First-principles data

We ran r²SCAN+D3(BJ) on Hf2ZrS6 (P-3m1, no. 164) (+1.5% uniaxial strain parallel to [1-100]) and found that its strain energy Es is 2.198 meV/atom and its uniaxial stress (tension positive) is 2.083 GPa. We ran PET-OMat-S (machine-learned potential) on In4P2NSb (R3m, no. 160) (-0.5% (0001) biaxial strain) and found that its strain energy Es is 0.369 meV/atom and its mean biaxial stress (tension positive) is -0.469 GPa. We ran GFN1-xTB (tight binding) on SiGe (R-3m, no. 166) (+0.5% uniaxial strain parallel to [0001]) and found that its strain energy Es is 0.229 meV/atom and its uniaxial stress (tension positive) is 0.589 GPa. When GaAlP2 (P-4m2, no. 115) (+3% uniaxial strain parallel to [100]) is calculated with SevenNet-0 (machine-learned potential), the strain energy Es is 4.917 meV/atom and the uniaxial stress (tension positive) is 2.616 GPa. When Mg2CdZn3O6 (P3m1, no. 156) (+1% (11-20) biaxial strain) is calculated with MACE-MPA-0 (machine-learned potential), the strain energy Es is 1.815 meV/atom and the mean biaxial stress (tension positive) is 2.723 GPa. When delta′-LiAl3 ([001], [110] shear strain component = +4.5%) is calculated with CHGNet 0.3.0 (machine-learned potential), the strain energy Es is 2.448 meV/atom and the shearing stress (τ) is 1.068 GPa. We ran MACE-MPA-0 (machine-learned potential) on CrAu4 (I4/m, no. 87) (+1% uniaxial deformation along [100], cell otherwise fixed) and found that its strain energy Es is 0.900 meV/atom and its uniaxial stress (tension positive) is 1.615 GPa. We ran PBE on a freestanding sheet of Sb4Ga2Se6Te3 (biaxially strained in plane by +4%) and found that its strain energy Es is 9.068 meV/atom and its mean in-plane 2D stress (positive = tensile) is 1.313 N/m.